Calculated properties

According to r2SCAN meta-GGA, orthorhombic RbSbTeO6 [Imma, #74] has a ΔEf of -1.52 eV per atom.
According to HSE06 hybrid DFT, hexagonal lanthanum gold oxide LaAuO2 [P6_3/mmc, #194] has a ΔEf of -2.26 eV per atom.
As measured, Mg3Bi2 (P-3m1) has a formation enthalpy of -36.5 kcal/mol. According to r2SCAN meta-GGA, α-magnesium bismuthide [P-3m1, #164] has a ΔEf of -0.32 eV per atom.
According to r2SCANh, rhombohedral Sr2NH (strontium nitride hydride) [R-3m, #166] has a ΔEf of -0.75 eV per atom.
At the r2SCAN+rVV10 level, trigonal BaCu2SnS4 (CBTS) [P3_121, #152] shows a ΔEf of -0.97 eV per atom.
Measurements on InS (Pnnm) find a formation enthalpy of -138.1 kJ/mol, or -0.7157 eV/atom (298.15 K). At the r2SCAN+rVV10 level, hexagonal InS (indium monosulfide) [P6_3/mmc, #194] shows a ΔEf of -0.69 eV per atom.
As measured, ZnS (F-43m) has a formation enthalpy of -205.98 kJ/mol, or -1.0674 eV/atom (298 K, more stable of two crystalline forms). According to r2SCAN meta-GGA, rhombohedral ZnS (zinc sulphide) [R3m, #160] has a ΔEf of -0.98 eV per atom.
According to HSEsol, orthorhombic AlCdSbTe [Pmn2_1, #31] has a ΔEf of -0.39 eV per atom.
According to vdW-DF-cx, In2TeS [P3m1] has a ΔEf of -0.25 eV per atom.
At the r2SCAN meta-GGA level, orthorhombic potassium silver vanadium selenide K2AgVSe4 [Fddd, #70] shows a ΔEf of -1.01 eV per atom.
According to r2SCAN meta-GGA, tetragonal Y-Mg-Ga compound Y2MgGa2 [P4/mbm, #127] has a ΔEf of -0.64 eV per atom.
According to r2SCAN meta-GGA, orthorhombic Ga4As2O9 [Pbam, #55] has a ΔEf of -1.80 eV per atom.
According to HSE06 hybrid DFT, orthorhombic barium lutetium oxide Ba3Lu2O6 [Cmce, #64] has a ΔEf of -3.06 eV per atom.
As measured, WN (P-6m2) has a formation enthalpy of -24.5 kJ/mol (δ, WC-type, 298 K). At the r2SCAN meta-GGA level, delta-WN [P-6m2] shows a ΔEf of -0.15 eV per atom.
According to r2SCAN meta-GGA, theta-Fe4Al13 [C2/m] has a ΔEf of -0.22 eV per atom.
At the r2SCAN meta-GGA level, tetragonal strontium aluminum germanide Sr2Al7Ge [P4mm, #99] shows a ΔEf of -0.28 eV per atom.